[DFT (r2SCAN)] hexagonal Ag1 Cu1 Ga2 O4 (11-20) (space group P-6m2) (remark: on (11−20), next to Ag and O): r2SCAN E_act for H2_ads dissociation = 0.71 eV, r2SCAN E_act for surface dissociation of H2 (gas-phase initial state) = 0.605 eV, H2 dissociation TS energy (r2SCAN) = 0.61 eV